DFT results

Compound; Symmetry; Case; Theory; Result
Cs2CrU2S6; C2/m; -; r2SCAN+rVV10; "μ_0M_s 0.29 T; spin polarization at the Fermi level 100 %"
Ra2YPuO6; Fm-3m; -; r2SCAN+U; "Y 4d orbital occupancy per atom 1.3; occupied Y 4d band center relative to the valence band maximum -2.62 eV; Pu 6d orbital occupancy per atom 1.7; occupied Pu 6d band center relative to the valence band maximum -3.03 eV; Pu 5f orbital occupancy per atom 4.6; occupied Pu 5f band center relative to the valence band maximum -1.55 eV"
CaGeIrO6; P-31c; iridium-193 Mössbauer spectra; r2SCAN meta-GGA; Ir isomer shift relative to Ir metal 0.86 mm/s
monoclinic tungsten(IV) oxide; -; -; r2SCAN+U; "electron effective mass m_n* (density of states) 3.2 m_e; N_C (300 K) 1.5e+20 cm⁻³; energy of the next same-spin conduction band above the lowest conduction band 0.50 eV; hole eff. mass 1.2 m_e; hole density-of-states effective mass 2.2 m_e; hole effective density of states (Nv) at room temperature 8.5e+19 cm⁻³"
C13H21NO2; P-1; -; r2SCAN+rVV10; volume 8 A^3/atom
Y8P3NSe3; R-3m; -; r2SCAN meta-GGA; "wavelength of the dip in reflectivity 560 nm; reflectivity at the dip 19 %"
V2Mo2Al; C2/m; -; r2SCAN meta-GGA; "shortest V–Mo distance 2.62 Å; d_NN(Al–Al) 2.64 Å"
Mg3Mn4S8; C2/m; -; r2SCAN meta-GGA; magnetic moment 0.5 μ_B/atom